{"formula": "amorphous Al₂O₃ film surface with an areal OH density of 7.2/nm²", "case": "inhibitor layer of bis(dimethylamino)dimethylsilane (bound by SiMe2(NMe2)2 + H* → SiC4H12N* + C2H7N), surface cell area 1.11 nm²", "xc": "optB88-vdW//r2SCAN+rVV10", "remark": "r2SCAN+rVV10 missed its lab check on layers' densities and losses; one patch of a glass that a learned potential made; the full layer is bonded otherwise than a lone molecule; the slab has a lower form", "reaction energy per added molecule (from 0.9 to 1.8 per nm²) [eV]": -1.44, "reaction energy per added molecule (from 1.8 to 2.7 per nm²) [eV]": -0.59}
{"formula": "clean Cu(111) surface", "case": "inhibitor layer of p-toluidine (bound by toluidine → C7H8N* + ½ H2), surface cell area 1.48 nm²", "xc": "optB88-vdW//r2SCAN+rVV10", "remark": "r2SCAN+rVV10 missed its lab check on layers' densities and losses", "reaction energy per added molecule (from 4 to 4.7 per nm²) [eV]": -0.06}
{"formula": "bare Ru(0001)", "case": "inhibitor layer of CF3COOH (bound by CF3COOH → C2O2F3* + ½ H2), 1.57 nm² cell", "xc": "rev-vdW-DF2//r2SCAN+rVV10", "remark": "r2SCAN+rVV10 missed its lab check on layers' densities and losses", "reaction energy per added molecule (from 4.4 to 5.1 per nm²) [eV]": -1.18, "reaction energy per added molecule (from 5.1 to 5.7 per nm²) [eV]": -0.95, "reaction energy per added molecule (from 5.7 to 6.3 per nm²) [eV]": -0.24, "reaction energy per added molecule (from 6.3 to 7 per nm²) [eV]": 1.45}
{"formula": "bare Mo(110) surface", "case": "ordered monolayer of the phosphonic acid C18H39O3P (R-PO(OH)2 → RPO3H* + ½ H2, R = octadecyl)", "xc": "rev-vdW-DF2", "remark": "not checked against measurements; a small difference, which magnifies errors", "reaction energy per added molecule (on going from 3.58 to 4.09 per nm², negative if favourable) [eV]": -4.6, "reaction energy per added molecule (on going from 4.09 to 4.77 per nm², negative if favourable) [eV]": -5.3}
{"formula": "bare (001)-oriented monoclinic HfO₂ surface", "case": "ordered monolayer of the alcohol C12H26O (R-OH → RO* + H*, R = dodecyl, H* on a surface anion)", "xc": "rev-vdW-DF2", "remark": "not checked against measurements; a small difference, which magnifies errors; at one density or more, includes a rearrangement of the surface", "reaction energy per added molecule (on going from 2.53 to 3.79 per nm², negative if favourable) [eV]": -2.9}
{"formula": "bare TiN(100) surface", "case": "inhibitor layer of ethanol (bound by EtOH → C2H5O* + ½ H2), surface cell area 1.78 nm²", "xc": "r2SCAN+rVV10", "remark": "this method missed its lab check on layers' densities and losses", "reaction energy per added molecule (from 4.5 to 5.6 per nm²) [eV]": -1.65, "reaction energy per added molecule (from 5.6 to 6.2 per nm²) [eV]": -0.93, "reaction energy per added molecule (from 6.2 to 6.7 per nm²) [eV]": -1.38, "reaction energy per added molecule (from 6.7 to 7.3 per nm²) [eV]": -0.34}
{"formula": "methylated amorphous SiO₂ with 2.8 Si-CH₃/nm² and 1.4 OH/nm² (model of SiOCH)", "case": "inhibitor layer of (dimethylamino)trimethylsilane (bound by SiMe3(NMe2) + H* → SiC3H9* + C2H7N), surface cell area 1.45 nm²", "xc": "HSE06-D3(BJ)//r2SCAN+rVV10", "remark": "r2SCAN+rVV10 missed its lab check on layers' densities and losses; another form might fill its gaps; one patch of a glass that a learned potential made; the slab may have a lower form", "reaction energy per added molecule (from 0 to 0.7 per nm²) [eV]": -1.10, "reaction energy per added molecule (from 0.7 to 1.4 per nm²) [eV]": 0.21}
{"formula": "bare W(110) surface", "case": "ordered monolayer of the phosphonic acid C4H11O3P (R-PO(OH)2 → RPO3H* + ½ H2, R = butyl)", "xc": "optB88-vdW on rev-vdW-DF2 geometries", "remark": "not checked against measurements; a small difference, which magnifies errors", "reaction energy per added molecule (on going from 3.54 to 4.04 per nm², negative if favourable) [eV]": -3.3, "reaction energy per added molecule (on going from 4.04 to 4.72 per nm², negative if favourable) [eV]": -4.1}
{"formula": "clean Pt(111) surface", "case": "inhibitor layer of butanal (bound by butanal → C4H7O* + ½ H2), surface cell area 1.67 nm²", "xc": "RPBE//r2SCAN+rVV10", "remark": "r2SCAN+rVV10 missed its lab check on layers' densities and losses", "reaction energy per added molecule (from 4.2 to 4.8 per nm²) [eV]": 0.95, "reaction energy per added molecule (from 4.8 to 5.4 per nm²) [eV]": 1.73, "reaction energy per added molecule (from 5.4 to 6 per nm²) [eV]": 2.77}